Calculated properties

compound; symmetry; system; functional; remark; result
Fe₉Al₂In₁₀; C2; -; r²SCAN; -; mean atomic volume 17 Å3/atom
KLiMnCl₆; P312; neutral Cl self-interstitial (Clᵢ), simulation box of 27 atoms; GGA-PBEsol; -; "total spin magnetic moment of the cell 10 μB; maximum local spin moment 3.133 μB"
SrPd₂SnAs; Cmme; substitutional Si impurity at the As site (SiAs), site fraction 1/6; HSE; -; average DOS within approximately ±0.4 eV of the Fermi level 0.386 states/eV per atom
CdZn₄SSe₄(100); I4̄m2; 6.0 Å thick; PET-MAD-S 1.6 (machine-learned potential); -; surface energy 0.5 J m⁻²
Ba₄SrSn₃O₁₂; Im3̄m; neutral O-site vacancy (VO) (next to 2 Sn), relative to the pure elements, supercell of 40 atoms; MACE-MPA-0 (machine-learned potential); -; ΔEf -1.1 eV
Ta3CN2; P-6m2; Si substituting for C, 1 in 8; OFR2; -; average DOS within approximately ±0.4 eV of the Fermi level 0.429 states/eV per atom
LaCu₂SnSb; -; (110) thin film, ~9 Å slab cut parallel to the {100} planes of the tetragonal parent structure; GGA-PBEsol; -; calculated bandgap energy 0.0 eV
A15 Mo₃Ir; -; substitutional Hf impurity at the Mo site (HfMo), Hf doping level: 4.17%; r²SCAN; doubtful; average DOS within approximately ±0.4 eV of the Fermi level 1.036 states/eV per atom